[LDA] IrPt2NiSi2 (space group #166): lattice constant a = 3.363 Å, lattice constant c = 26.55 Å, density = 13.35 g/cm³, mean distance to the nearest neighbour = 2.386 Å